| compound | space group | case | functional | remark | result |
|---|---|---|---|---|---|
| Lu₆WO₁₂ | R-3, No. 148 | W_Lu center | r2SCAN with HSE06 band edges | further charges may be stable | zero-phonon line for hole capture in charge state +2 3.07 eV; Franck–Condon shift for hole capture at charge +2 0.93 eV; mean phonon energy ħω for hole capture at q = +2 69 meV; Huang–Rhys factor S (lower bound, hole capture, q = +2) 13.6; classical hole capture barrier (q = +2) 1.24 eV; peak photon energy emitted if hole capture by the +2 charge state is radiative 2.14 eV |
| Sr₂Rh₃Ir₂B₄ | Fmmm, No. 69 | 193Ir Mössbauer resonance | r²SCAN | - | quadrupole splitting ΔEQ of Ir 4.96 mm/s; principal EFG component Vzz at the Ir site 32.0 ×10²¹ V/m²; quadrupole asymmetry parameter for iridium 0.18 |
| CsSnPS₄ | Pnma, No. 62 | mobile holes (h⁺) | HSE06 + SOC | - | thermopower S with 1e+18 carriers/cm³ at 900 K 694 μV/K; thermopower S with 1e+19 carriers/cm³ at 900 K 495 μV/K; thermopower S with 1e+20 carriers/cm³ at 900 K 296 μV/K; thermopower S with 1e+21 carriers/cm³ at 900 K 95 μV/K |
| YHfSi | P4/nmm | - | r²SCAN | - | principal EFG component Vzz at the Hf site -3.41 ×10²¹ V/m²; quadrupole asymmetry parameter for hafnium 0.00; Hf NQCC (absolute value) 278 MHz; highest zero-field quadrupole resonance frequency of the Hf nuclei 59.6 MHz |
| Sr₄Zr₃TiO₁₂ | P-1, No. 2 | Al_Ti center, growth conditions giving the lowest defect formation energy | r2SCAN with HSE06 band edges | further charges may be stable | formation energy (charge 0, Fermi level at VBM) 1.32 eV |
| 4H-SiC–a-Ti₀.₇Mg₀.₃O₁.₇ interface | - | - | r²SCAN | a learned potential made the glass | insulator mass density ρ 3.322 g/cm^3; ε_inf (insulator) 4.204 |
| YIrSn₃ | I4mm, No. 107 | 193Ir Mössbauer resonance | r²SCAN | - | quadrupole splitting ΔEQ of Ir -1.42 mm/s; principal EFG component Vzz at the Ir site -9.19 ×10²¹ V/m²; quadrupole asymmetry parameter for iridium 0.00 |
| Y2IrCu3Ga4 | P-4m2 | - | r²SCAN | - | principal EFG component Vzz at the Ir site -13.6 ×10²¹ V/m²; quadrupole asymmetry parameter for iridium 0.00; Ir NQCC (absolute value) 268 MHz; highest zero-field quadrupole resonance frequency of the Ir nuclei 134 MHz |
| La₂Pd₁₅Au₂ | R-3m, No. 166 | - | r²SCAN | - | Au NQCC (absolute value) 137 MHz; highest zero-field quadrupole resonance frequency of the Au nuclei 68.5 MHz |
| CsLaHgI₆ | C2, No. 5 | - | r2SCAN+rVV10 | - | principal EFG component Vzz at the Hg site -25.4 ×10²¹ V/m²; quadrupole asymmetry parameter for mercury 0.22; Hg NQCC (absolute value) 238 MHz; highest zero-field quadrupole resonance frequency of the Hg nuclei 120 MHz |
| SiB₃ | Imma, No. 74 | In_Si center, 8h site at (0, 0.15, 0.0) | HSE06 | - | (+1/0) level relative to the valence band maximum 0.58 eV; (+1/0) level's depth below the conduction band minimum 1.60 eV; (0/−1) level relative to the valence band maximum 1.31 eV; (0/−1) level's depth below the conduction band minimum 0.87 eV |
| Bi2NiGeO6 | R3 | - | r2SCAN+U | - | Bi RMS displacement per axis at 0 K 0.032 Å; Ni RMS displacement per axis at 0 K 0.039 Å; Ge RMS displacement per axis at 0 K 0.034 Å; O RMS displacement per axis at 0 K 0.056 Å |